Simulation summary

## MnS2 (P-3m1), sheet, 3 layers
SCAN+rVV10 results
ionization energy: 6.0 eV

## SrMgSe2 (R-3m), (10-10) surface, 9.5 Å film
TASK results
remark: doubtful: the cells may differ in a second way, such as a distortion that only some of them made, so their differences needn't come from the stated change
ionization energy: 4.3 eV

## Cd2SnGeAs4 (I-4), (100) surface, 12.0 Å film
PBEsol results
ionization energy: 4.8 eV

## Sb₂Te₅ (C2/m, No. 12), 2D sheet, 2 layers
r2SCAN+D3(BJ) results
ionization energy: 5.1 eV